DFT results

a-InGaZnO4 at a low density of 5.53 g/cm³, Ga atom (bonded to 4 O; 3.36 Å from the defect) at interstitial H (charge -1; as H on metal; nearest metals Ga at 1.5 Å, Ga at 2.5 Å, Ga at 2.6 Å, Zn at 3.2 Å and Ga at 3.4 Å) by LAK on r²SCAN geometries (remark: such values missed their lab check; a learned potential made the glass; usually not the lowest form at this charge; includes a lasting rearrangement of the glass) -> quadrupole coupling C_Q of ⁷¹Ga -21.7 MHz